Q: What does PBEsol+DMFT give for tantalum at the strontium position in cubic perovskite strontium ferrate(IV) in Pm-3m (substituted fraction x = 1/7)?
A: The largest local d moment surviving at long times in the paramagnet is 4.285 μB and the instantaneous d-shell moment (maximum over sites) is 4.369 μB.